Task: estimate the DFT (r2SCAN) result for W self-diffusion in bulk W (remark: this method missed its lab check).
Answer: vacancy formation energy E_v^f (W) 3.56 eV and energy of formation of a W self-interstitial 11.03 eV